tetragonal AlTaPd2 [P4/mmm, no. 123]; r2SCAN meta-GGA; nearest neighbours (Pd–Al) 2.60 Å; nearest neighbours (Pd–Ta) 2.86 Å
trigonal Al2ZnPd2Mg [P-3m1, no. 164]; r2SCAN meta-GGA; nearest neighbours (Pd–Al) 2.60 Å; nearest neighbours (Mg–Zn) 2.70 Å